DFT results

compound  symmetry  case  method  remark  result
baddeleyite-type hafnium oxide  -  tungsten at the hafnium position (W_Hf), spin state with total moment 2 μB for defect charge 0 and 3 μB for defect charge -1  r²SCAN  such values missed their lab check  relaxation energy (charge 0, from the geometry of charge -1) 1.31 eV; Huang Rhys factor (charge 0, from the geometry of charge -1) 36; effective phonon energy (charge 0, along the 0/-1 configuration coordinate) 31 meV; effective phonon energy (charge -1, along the 0/-1 configuration coordinate) 24 meV
alpha-alumina  -  phosphorus at the oxygen position (P_O), total spin moment of 1 μB in the +2 charge state and 0 μB in the +1 charge state, with a metastable structure in the +1 charge state  HSE  one charge is never the lowest (negative U); such values missed their lab check  relaxation energy (charge +2, from the geometry of charge +1) 1.39 eV; Huang Rhys factor (charge +2, from the geometry of charge +1) 27; effective phonon energy (charge +2, along the +2/+1 configuration coordinate) 42 meV; relaxation energy (charge +1, from the geometry of charge +2) 1.56 eV; Huang Rhys factor (charge +1, from the geometry of charge +2) 31; effective phonon energy (charge +1, along the +2/+1 configuration coordinate) 43 meV
wurtzite gallium nitride  -  lithium at the gallium position (Li_Ga), spin state with total moment 1 μB for defect charge -1 and 0 μB for defect charge -2  HSE  such values missed their lab check  relaxation energy (charge -1, from the geometry of charge -2) 0.56 eV; Huang Rhys factor (charge -1, from the geometry of charge -2) 13; effective phonon energy (charge -1, along the -1/-2 configuration coordinate) 36 meV; relaxation energy (charge -2, from the geometry of charge -1) 0.80 eV; Huang Rhys factor (charge -2, from the geometry of charge -1) 16; effective phonon energy (charge -2, along the -1/-2 configuration coordinate) 45 meV
α-quartz silica  P3221, #154  vacancy–vacancy defect pair (Va_Si–Va_O), total spin moment of 0 μB in the +2 charge state and 1 μB in the +1 charge state, with a metastable structure in the +1 charge state  HSE  one charge is never the lowest (negative U); an unsure charge correction; such values missed their lab check  relaxation energy (charge +2, from the geometry of charge +1) 2.00 eV; Huang Rhys factor (charge +2, from the geometry of charge +1) 53; effective phonon energy (charge +2, along the +2/+1 configuration coordinate) 33 meV; relaxation energy (charge +1, from the geometry of charge +2) 2.72 eV; Huang Rhys factor (charge +1, from the geometry of charge +2) 52; effective phonon energy (charge +1, along the +2/+1 configuration coordinate) 48 meV
beta-silicon nitride  -  iron interstitial defect (Fe_i), total spin moment of 2 μB in the 0 charge state and 3 μB in the -1 charge state, with a metastable structure in the -1 charge state  HSE  such values missed their lab check  relaxation energy (charge 0, from the geometry of charge -1) 1.83 eV; Huang Rhys factor (charge 0, from the geometry of charge -1) 36; effective phonon energy (charge 0, along the 0/-1 configuration coordinate) 48 meV; effective phonon energy (charge -1, along the 0/-1 configuration coordinate) 48 meV; emission width at 0 K (hole capture at charge -1) 0.61 eV
gamma-InSe  R3m  interstitial P  DD-RSH-CAM  a lower state may be missing; unreliable, as a larger cell changes the relaxation energy greatly; this method missed its lab check on levels  relaxation energy (hole capture at charge -1) 0.31 eV; mean phonon energy (hole capture at charge -1) 16 meV
diamond cubic Si  Fd-3m  interstitial Rh, net spin 1 μB at charge 0 and 0 μB at charge -1  r²SCAN  such values missed their lab check  relaxation energy (charge 0, from the geometry of charge -1) 0.13 eV; Huang Rhys factor (charge 0, from the geometry of charge -1) 12; effective phonon energy (charge 0, along the 0/-1 configuration coordinate) 11 meV; relaxation energy (charge -1, from the geometry of charge 0) 0.03 eV; Huang Rhys factor (charge -1, from the geometry of charge 0) 3.8; effective phonon energy (charge -1, along the 0/-1 configuration coordinate) 8 meV
zinc-blende indium phosphide  F-43m, #216  gallium at the phosphorus position (Ga_P), spin state with total moment 3 μB for defect charge +1 and 2 μB for defect charge 0  DD-r²SCAN  the same atoms are lower as another defect; the spin is unsure; such values missed their lab check  relaxation energy (charge +1, from the geometry of charge 0) 0.25 eV; Huang Rhys factor (charge +1, from the geometry of charge 0) 18; effective phonon energy (charge +1, along the +1/0 configuration coordinate) 13 meV; relaxation energy (charge 0, from the geometry of charge +1) 0.30 eV; Huang Rhys factor (charge 0, from the geometry of charge +1) 18; effective phonon energy (charge 0, along the +1/0 configuration coordinate) 16 meV
hexagonal La2O3  P-3m1  Mn on La's site, net spin 2 μB at charge +4 and 1 μB at charge +3  r²SCAN  the spin is unsure; may be a broken-symmetry spin state; one charge would lose its carrier to a band; from an extrapolated curve; such values missed their lab check  relaxation energy (charge +4, from the geometry of charge +3) 0.50 eV; Huang Rhys factor (charge +4, from the geometry of charge +3) 20
IGZO  P2/m, #10  antimony at the gallium position (Sb_Ga), ordered-cation model, N↑ − N↓ equivalent to 1 μB at q = +1 and 0 μB at q = 0  r²SCAN  one charge is never the lowest (negative U); such values missed their lab check  relaxation energy (charge +1, from the geometry of charge 0) 0.99 eV; Huang Rhys factor (charge +1, from the geometry of charge 0) 39; effective phonon energy (charge +1, along the +1/0 configuration coordinate) 20 meV; effective phonon energy (charge 0, along the +1/0 configuration coordinate) 23 meV; emission width at 0 K (hole capture at charge 0) 0.44 eV
carbon  Fd-3m, #227  substitutional mercury impurity (Hg_C), spin state with total moment 3 μB for defect charge +1 and 2 μB for defect charge 0  DD-r²SCAN  the spin is unsure; such values missed their lab check  relaxation energy (charge +1, from the geometry of charge 0) 0.15 eV; Huang Rhys factor (charge +1, from the geometry of charge 0) 3.8; effective phonon energy (charge +1, along the +1/0 configuration coordinate) 39 meV; relaxation energy (charge 0, from the geometry of charge +1) 0.15 eV; Huang Rhys factor (charge 0, from the geometry of charge +1) 3.8; effective phonon energy (charge 0, along the +1/0 configuration coordinate) 39 meV
zinc-blende SiGe  -  chromium at the silicon position (Cr_Si), ordered alloy, total magnetic moment 2 μB for q = 0 and 3 μB for q = -1  r²SCAN  may be a broken-symmetry spin state; such values missed their lab check  relaxation energy (charge 0, from the geometry of charge -1) 0.12 eV; Huang Rhys factor (charge 0, from the geometry of charge -1) 9.5; effective phonon energy (charge 0, along the 0/-1 configuration coordinate) 13 meV; relaxation energy (charge -1, from the geometry of charge 0) 0.06 eV; Huang Rhys factor (charge -1, from the geometry of charge 0) 5.2; effective phonon energy (charge -1, along the 0/-1 configuration coordinate) 12 meV
4H-silicon carbide  -  sulfur at the silicon position (S_Si), Si site with quasi-cubic stacking, spin magnetic moments of 0 μB in the 0 charge state and 1 μB in the -1 charge state, with the 0 state in a metastable atomic configuration  r²SCAN  such values missed their lab check  relaxation energy (charge 0, from the geometry of charge -1) 0.47 eV; Huang Rhys factor (charge 0, from the geometry of charge -1) 6.1; effective phonon energy (charge 0, along the 0/-1 configuration coordinate) 72 meV; effective phonon energy (charge -1, along the 0/-1 configuration coordinate) 64 meV; emission width at 0 K (hole capture at charge -1) 0.43 eV
HZO  Pc, #7  vacant zirconium site (Va_Zr), total spin moment of 0 μB in the -2 charge state and 1 μB in the -3 charge state, with a metastable structure in the -2 charge state  DD-r²SCAN  a lower electronic state was found; one charge is never the lowest (negative U); from an extrapolated curve; such values missed their lab check  relaxation energy (charge -3, from the geometry of charge -2) 4.49 eV; Huang Rhys factor (charge -3, from the geometry of charge -2) 150
beta-Ga2O3  C2/m  interstitial C, net spin 1 μB at charge +1 and 0 μB at charge 0, in a metastable form at charge +1  HSE  one charge is never the lowest (negative U); such values missed their lab check  relaxation energy (charge +1, from the geometry of charge 0) 1.22 eV; Huang Rhys factor (charge +1, from the geometry of charge 0) 29; effective phonon energy (charge +1, along the +1/0 configuration coordinate) 37 meV; relaxation energy (charge 0, from the geometry of charge +1) 1.32 eV; Huang Rhys factor (charge 0, from the geometry of charge +1) 28; effective phonon energy (charge 0, along the +1/0 configuration coordinate) 41 meV
monoclinic zirconia  -  cobalt at the zirconium position (Co_Zr), spin state with total moment 4 μB for defect charge +1 and 5 μB for defect charge 0  DD-r²SCAN  the same atoms are lower as another defect; the spin is unsure; from an extrapolated curve; such values missed their lab check  relaxation energy (charge +1, from the geometry of charge 0) 0.86 eV; Huang Rhys factor (charge +1, from the geometry of charge 0) 19